DFT results

Compound  System  Functional  Remark  Harmonic O-H stretching frequency [1/cm]  Length of the O–H bond [Å]  QB(H) [e]
H_i in a-Al-Sn-Zn-O (Al:Sn:Zn = 1:2:4)  q = +1, H attached to an O that binds Zn at 2.02 Å, Zn at 2.06 Å and Sn at 2.39 Å, with the second-nearest O 1.75 Å from H  r2SCAN  a learned potential made the glass; this method's wavenumbers just missed their lab check  3230  0.990  0.61
interstitial H in amorphous In-Ti oxide (In:Ti = 5:1)  charge +1, as a hydroxyl whose O is bonded to Ti at 1.99 Å, In at 2.18 Å, In at 2.31 Å, with the next O 1.62 Å from H  r2SCAN  a learned potential made the glass; this method's wavenumbers just missed their lab check  3061  0.995  0.63
H_i in a-InGaZnO4 (quench rate 3 K/ps)  charge +1, H bonded to an O whose Zn neighbours lie at 1.90, 1.95, 2.03 Å, next O at 1.5 Å from the H  r2SCAN  a learned potential made the glass; this method's wavenumbers just missed their lab check  2428  1.032  0.63
H_i in a-In-Al-Zn-O (In:Al:Zn = 3:1:2)  charge -1, hydroxyl O bonded to In at 2.13 and 2.14 Å, next O at 1.72 Å from H  r2SCAN  a learned potential made the glass; this method's wavenumbers just missed their lab check  3249  0.986  0.61